Q: What does r²SCAN+U give for Li₃UO₄ (space group I4/mmm, tetragonal)?
A: The atomic volume is 10.5 Å3/atom.

Q: What does DFT (r2SCAN) give for Mn₆PtAu₂ (space group I4/mmm, tetragonal)?
A: The magnetic moment per atom is 0.00 Bohr magnetons per atom.